| crystal | space group | case | method | result |
|---|---|---|---|---|
| tetragonal BaMoO4 | - | +1.5% (001) biaxial strain | HSE06 hybrid DFT | strain perpendicular to the (001) plane -1.473 % |
| Os1 Ru3 Se4 Te4 | #12 | under uniaxial strain of -0.75% in the [100] direction | r2SCAN meta-GGA | first-shell Os bond distance (max.) 2.606 angstrom; average Poisson strain 0.193 % |
| H2CdF4 | C2/m | - | rev-vdW-DF2 | calculated band gap 4.11 eV |
| Hf2Ir3CuSi4 | P-4m2 | - | PET-OMat-S (machine-learned potential) | volume 15.5 Å3/atom |